Calculated properties

* LiH2OCl (Pmma): MACE-MPA-0+D3(BJ) (machine-learned potential) compression modulus 31 GPa
* Ni6TaSi (P4/mmm): r2SCAN E_f -0.36 eV per atom
* Pt2V2S6TeSe (Cm): PBEsol crystal density 6.582 g/cm3, average nearest-neighbor distance 2.371 Å, a-axis lattice constant 10.89 Å, cell parameter along the b axis 6.988 Å, c-axis length 8.027 Å, lattice angle β of the conventional cell 132.6 degrees
* AlZn7Ca2 (P-4m2): HSE06 electronic density of states near the Fermi level (within about 0.2 eV) 0.399 states/eV per atom
* CsCl-type MnRh: PBEsol+DMFT long-time d-shell moment in the paramagnet (maximum over sites) 3.807 μB, largest instantaneous d-shell moment m_inst 3.935 μB
* LiNa2SbSe4 (I-4): PET-OMat-S (machine-learned potential) lowest ω_opt(Γ) (< 0 if imaginary) 40.61 cm-1
* C6FI2N3O6 (C2), at p = 2 GPa: r2SCAN+D3(BJ) (remark: doubtful: two programs disagree under rVV10) mh* (harmonic average over directions) 4.188 m_e
* Ti2NbGa2 (P4/mbm): PET-OMat-S (machine-learned potential) G_VRH 63.39 GPa, modulus of elasticity (Hill average) 163.6 GPa, elastic stiffness constant C11 214.2 GPa, elastic stiffness constant C12 87.59 GPa, elastic stiffness constant C13 105.6 GPa, elastic stiffness constant C33 152.9 GPa
* In3Sc3Sb2S4 (P-1): r2SCAN E_f -1.12 eV per atom
* Co12W (Im-3): SevenNet-l3i5 (machine-learned potential) (remark: without LO-TO splitting) ω_max(Γ) 312 cm-1
* TaSrNO2 (Ima2): vdW-DF2 electron band mass 0.49 m_e
* PdBaPO6 (P312): TM E_f -1.70 eV per atom
* ZnLiGe (P6_3/mmc): r2SCAN E_f -0.20 eV per atom
* C32H34N2O2S2 (P-1), at p = 1.5 GPa: SCC-DFTB+LJ (tight binding) (remark: doubtful) mh* (harmonic average over directions) 9.120 m_e
* InSr (P6_3/mmc): r2SCAN crystal density 4.016 g/cm3, average nearest-neighbor distance 3.189 Å, a-axis lattice constant 4.817 Å, c-axis length 16.66 Å, minimum nearest-neighbour distance for In 2.781 Å
* V3TeSe5 (Cm), at the lattice parameters of Ta3TeSe5: HSE06+D3(BJ) spin polarisation in the vicinity of the Fermi level 25.50 %, largest on-site spin moment 1.699 μB
* La2Sb (I4/mmm), +2.4% biaxial strain parallel to (001): r2SCAN a-axis lattice constant 4.766 Å, c-axis length 18.02 Å, crystal density 6.482 g/cm3, average nearest-neighbor distance 3.338 Å, minimum first-shell distance around Sb 3.321 Å, d_max from Sb to its first coordination shell 3.446 Å; vs measured: unstrained La2Sb (I4/mmm): a = 4.626, c = 18.06 Å (powder, 298 K, X-ray diffraction), density 6.87 g/cm³ (298 K, X-ray density)
* Sn2Fe (Fddd): optB88-vdW spin polarisation in the vicinity of the Fermi level -23.63 %, largest on-site spin moment 2.043 μB; vs measured: Sn2Fe (C16 (CuAl2 type), I4/mcm): ordered moment 1.64 μB (for Fe, 5 K)
* VBaNaF6 (P312), -0.5% biaxial strain parallel to (0001): r2SCAN volume per atom 16.2 Å³ per atom
* Mg4Cd2Se3Te3 (P3m1): PBEsol lowest ω_opt(Γ) (< 0 if imaginary) 20.74 cm-1
* PbAgOBr (P4/nmm): rVV10 volume per atom 26.8 Å³ per atom
* MgLa2FeO6 (C2/m): PET-OMat-S (machine-learned potential) G_VRH 62.01 GPa, modulus of elasticity (Hill average) 157.7 GPa, Hill-averaged Poisson ratio 0.272, longitudinal wave speed cL in a polycrystal 5.686 km/s, transverse wave speed cT in a polycrystalline solid 3.184 km/s, elastic-constant Debye temperature TD 456.8 K
* Pt5Mo3 (Pmm2), +3.6% [100] uniaxial strain: HSE06 computed band gap 0.00 eV
* AlSc2YN4 (Pmmm): r2SCAN lowest ω_opt(Γ) (< 0 if imaginary) -201.8 cm-1